DFT results

Calculations on a (001)-oriented ferroelectric KNbO3 film (P4mm) sandwiched between short-circuited ruthenium-terminated RuAl(001) electrodes (film: 17 cation layers, termination: NbO2, electrodes: RuAl (CsCl prototype) strained to the film, model: abrupt single-domain, layer order: interface to interface in the direction of P) with r2SCAN+rVV10 (remark: not checked against measurements; the electrode is strained by up to 5.8%) yield a cation ⟨q_Bader⟩ in cation layer 1 of 2.53 e, a cation ⟨q_Bader⟩ in cation layer 2 of 0.83 e, a cation ⟨q_Bader⟩ in cation layer 3 of 2.86 e, a cation ⟨q_Bader⟩ in cation layer 4 of 0.83 e, a cation ⟨q_Bader⟩ in cation layer 5 of 2.86 e and a cation ⟨q_Bader⟩ in cation layer 6 of 0.83 e.
With transition-state theory on rev-vdW-DF2//r2SCAN+rVV10, we obtain for the reaction O-H* + SiH(NMe2)3 → O-SiH(NMe2)2* + HNMe2 (first ligand exchange) on hydroxylated bixbyite In2O3(111) with 3.4×10¹⁴ cm⁻² bridging OH groups (1.78 nm² supercell) (remark: r2SCAN+rVV10 missed its lab check on barriers) a lg(k/s⁻¹), adsorbed state → TS, at 100 °C of 3.5, a lg(k/s⁻¹), adsorbed state → TS, at 200 °C of 5.3, a lg(k/s⁻¹), adsorbed state → TS, at 300 °C of 6.4 and a lg(k/s⁻¹), adsorbed state → TS, at 400 °C of 7.2.
Calculations on the reaction P (adatom) + Si (top layer) → P (top layer) + Si (adatom) (incorporation of an adatom) on clean Si(001)-(2×1) surface, ε_xx = ε_yy = +3.0% (2.51 nm² supercell) with RPBE//r2SCAN+rVV10 (remark: not checked against measurements; a bare dimer is flat rather than buckled in some state; its electronic state is in doubt; on this stretched face a flat dimer may be lower) yield an incorporation energy (negative if favorable) of -0.18 eV.
With transition-state theory on rev-vdW-DF2//r2SCAN+rVV10, we obtain for the reaction Ge-H* + MoO2Cl2 → Ge-Cl* + MoHO2Cl (ligand's swap with surface hydrogen) on 2×1-reconstructed Ge(100) with each dimer atom terminated by one H (1.28 nm² supercell) (remark: not checked against measurements; the products lie above the transition state) a log10 of the number of barrier crossings per second per free site from the gas at 1 Torr, 100 °C of -5.2, a log10 of the number of barrier crossings per second per free site from the gas at 1 Torr, 200 °C of -3.9, a log10 of the number of barrier crossings per second per free site from the gas at 1 Torr, 300 °C of -3.1, a log10 of the number of barrier crossings per second per free site from the gas at 1 Torr, 400 °C of -2.5, a lg(k/s⁻¹), adsorbed state → TS, at 100 °C of 2.2 and a lg(k/s⁻¹), adsorbed state → TS, at 200 °C of 4.3.